Simulation summary

C₈H₇ClN₂ (C2/c) / DFT-HSE06 / calculated smallest direct band-gap energy Eg,dir: 4.30 eV / bandgap calculated with spin–orbit coupling (SOC): 4.30 eV
LiFeAlH₆ (P6₃) / DFT-HSE06 / calculated smallest direct band-gap energy Eg,dir: 3.50 eV / bandgap calculated with spin–orbit coupling (SOC): 3.50 eV
C₆H₄BrNO₂Pb (C2/c) / DFT-HSE06 / calculated smallest direct band-gap energy Eg,dir: 3.78 eV / bandgap calculated with spin–orbit coupling (SOC): 3.67 eV / calculated spin-orbit-corrected direct band-gap energy: 3.71 eV
CsZnAcF₆ (Imma) / DFT-HSE06 / calculated smallest direct band-gap energy Eg,dir: 7.01 eV / bandgap calculated with spin–orbit coupling (SOC): 6.99 eV / calculated spin-orbit-corrected direct band-gap energy: 7.01 eV
KScSnF6 (P3) / DFT-HSE06 / calculated smallest direct band-gap energy Eg,dir: 6.01 eV / bandgap calculated with spin–orbit coupling (SOC): 5.74 eV / calculated spin-orbit-corrected direct band-gap energy: 5.97 eV
Cs₂AgPdBr₅ (P4/mmm) / DFT-HSE06 / calculated smallest direct band-gap energy Eg,dir: 1.92 eV / bandgap calculated with spin–orbit coupling (SOC): 1.04 eV
NaTlTiCl₆ (P312) / DFT-HSE06 / calculated smallest direct band-gap energy Eg,dir: 2.57 eV / bandgap calculated with spin–orbit coupling (SOC): 2.43 eV / calculated spin-orbit-corrected direct band-gap energy: 2.55 eV
CsNdMgTe₃ (Cmcm) / DFT-HSE06 (remark: 4f levels left out) / calculated smallest direct band-gap energy Eg,dir: 2.41 eV / bandgap calculated with spin–orbit coupling (SOC): 2.04 eV / calculated spin-orbit-corrected direct band-gap energy: 2.17 eV
C20H18F4N2NiO6 (P-1) / DFT-HSE06 / calculated smallest direct band-gap energy Eg,dir: 4.67 eV
Sr₂ScRuO₆ (C2/m) / DFT-HSE06 / calculated smallest direct band-gap energy Eg,dir: 2.29 eV
C8H20Cl3NPd (C2/m) / DFT-HSE06 / calculated smallest direct band-gap energy Eg,dir: 3.38 eV / bandgap calculated with spin–orbit coupling (SOC): 3.32 eV
MgGaON (Pca21) / DFT-HSE06 / calculated smallest direct band-gap energy Eg,dir: 3.45 eV / bandgap calculated with spin–orbit coupling (SOC): 3.43 eV
Ca₃OSe₂ (C2/c) / DFT-HSE06 / calculated smallest direct band-gap energy Eg,dir: 3.83 eV / bandgap calculated with spin–orbit coupling (SOC): 3.73 eV / calculated spin-orbit-corrected direct band-gap energy: 3.73 eV
Te2Se (P63mc) / GW (G0W0@r²SCAN) / calculated smallest direct band-gap energy Eg,dir: 0.75 eV / quasiparticle renormalization factor Z at the VBM: 0.74 / CBM quasiparticle weight Z: 0.76 / bandgap calculated with spin–orbit coupling (SOC): 0.34 eV / calculated spin-orbit-corrected direct band-gap energy: 0.41 eV
CsTiP₂S₈ (Cc) / r²SCAN+rVV10 / calculated smallest direct band-gap energy Eg,dir: 1.64 eV
LiTlRuBr6 (P312) / DFT-HSE06 / calculated smallest direct band-gap energy Eg,dir: 1.05 eV
Pb₂Br₃F (C2/m) / r²SCAN+rVV10 / calculated smallest direct band-gap energy Eg,dir: 2.78 eV / bandgap calculated with spin–orbit coupling (SOC): 2.46 eV
CsK2PuBr6 (P21/c) / r²SCAN+U / calculated smallest direct band-gap energy Eg,dir: 2.02 eV / bandgap calculated with spin–orbit coupling (SOC): 1.84 eV
Sc₂GeBr₂ (R3̄m) / DFT-HSE06 / calculated smallest direct band-gap energy Eg,dir: 1.06 eV / bandgap calculated with spin–orbit coupling (SOC): 0.25 eV / calculated spin-orbit-corrected direct band-gap energy: 1.06 eV
Na₃Li₃CdI₈ (R3̄m) / r²SCAN+rVV10 / calculated smallest direct band-gap energy Eg,dir: 2.82 eV / bandgap calculated with spin–orbit coupling (SOC): 2.53 eV
LiHf₂N₃ (Cmcm) / DFT-HSE06 / calculated smallest direct band-gap energy Eg,dir: 1.54 eV / bandgap calculated with spin–orbit coupling (SOC): 1.52 eV / calculated spin-orbit-corrected direct band-gap energy: 1.52 eV
C11H9CuN2O6P (P-1) / DFT-HSE06 / calculated smallest direct band-gap energy Eg,dir: 3.69 eV
Tb₂Sn₂O₇ (Fd3̄m) / DFT-HSE06 (remark: 4f levels left out) / calculated smallest direct band-gap energy Eg,dir: 4.54 eV / bandgap calculated with spin–orbit coupling (SOC): 4.52 eV / calculated spin-orbit-corrected direct band-gap energy: 4.52 eV
Na₃Li₃Fe₂F₁₂ fluoride garnet / DFT-HSE06 / calculated smallest direct band-gap energy Eg,dir: 5.41 eV